Simulation summary

## LiThCu4 [F-43m]
GGA-PBE results
net magnetization: 0.00 Bohr magnetons per atom

## YScGeH [I4/mmm, #139]
r²SCAN results
net magnetization: 0.00 Bohr magnetons per atom

## antifluorite Rb2S [Fm-3m]
r²SCAN results
net magnetization: 0.00 Bohr magnetons per atom

## thallium(I) telluride (Tl2Te) [Fm-3m, #225]
HSE results
net magnetization: 0.00 Bohr magnetons per atom

## CaPb2TeO6 [P21/c, #14]
r2SCAN+rVV10 results
net magnetization: 0.00 Bohr magnetons per atom

## barium samarium tantalate (Ba2SmTaO6) [C2/m, #12]
r²SCAN results
remark: 4f moments left out
net magnetization: 0.00 Bohr magnetons per atom

## Pr3Mg2Au3Pb [Amm2, #38]
r²SCAN results
remark: 4f moments left out
net magnetization: 0.00 Bohr magnetons per atom

## alpha-zinc chloride
r2SCAN+D4 results
net magnetization: 0.00 Bohr magnetons per atom

## TiO(C4O4) [P4, #75]
r2SCAN+rVV10 results
net magnetization: 0.00 Bohr magnetons per atom

## Rb2LiPS4 [C2/c, #15]
r²SCAN results
net magnetization: 0.00 Bohr magnetons per atom

## Cu2ZrTeI4 [I4, #79]
GGA-PBEsol results
net magnetization: 0.00 Bohr magnetons per atom

## SrSn4As5 [R-3m, #166]
r²SCAN results
net magnetization: 0.00 Bohr magnetons per atom

## LaBO3 [Pnma]
r²SCAN results
net magnetization: 0.00 Bohr magnetons per atom

## MgSnN2 [P-4m2]
HSE results
net magnetization: 0.00 Bohr magnetons per atom

## PbB2O3F2 [P31m, #157]
r2SCAN+rVV10 results
net magnetization: 0.00 Bohr magnetons per atom

## Ge2As2Te5 [P-3m1, #164]
r2SCAN+rVV10 results
net magnetization: 0.00 Bohr magnetons per atom

## CsRb3AuSb [Cmcm]
r²SCAN results
net magnetization: 0.00 Bohr magnetons per atom

## AgZrS2 [P63/mmc]
r²SCAN results
net magnetization: 0.00 Bohr magnetons per atom

## Dy2Sc3S6 [P-31c, #163]
r²SCAN results
remark: 4f moments left out
net magnetization: 0.00 Bohr magnetons per atom

## Lu6WO12 [R-3, #148]
r²SCAN results
net magnetization: 0.00 Bohr magnetons per atom

## yttrium oxycarbonate (Y2O2(CO3)) [Cmcm, #63]
HSE results
net magnetization: 0.00 Bohr magnetons per atom

## LiPbF3 [R-3c]
r²SCAN results
net magnetization: 0.00 Bohr magnetons per atom

## Au3GaBi2 [P3m1, #156]
r²SCAN results
net magnetization: 0.00 Bohr magnetons per atom

## Pd2InSb [Fm-3m]
r²SCAN results
net magnetization: 0.00 Bohr magnetons per atom

## Y2Se [P-3m1, #164]
r²SCAN results
net magnetization: 0.00 Bohr magnetons per atom

## LiCu2Sn [P63/mmc, #194]
GGA-PBE results
net magnetization: 0.00 Bohr magnetons per atom

## cubic niobium nitride
r²SCAN results
net magnetization: 0.00 Bohr magnetons per atom

## TlScO2 [Pmmn, #59]
optB86b-vdW results
net magnetization: 0.00 Bohr magnetons per atom

## Mg3Ir2H7 [C2/m, #12]
GGA-PBEsol results
net magnetization: 0.00 Bohr magnetons per atom

## LiAu2 [Fd-3m, #227]
r²SCAN results
net magnetization: 0.00 Bohr magnetons per atom

## rubidium tetraselenotungstate (Rb2WSe4) [Pnma, #62]
r2SCAN+rVV10 results
net magnetization: 0.00 Bohr magnetons per atom

## CoFeO4 [Cmmm]
r²SCAN results
net magnetization: 0.50 Bohr magnetons per atom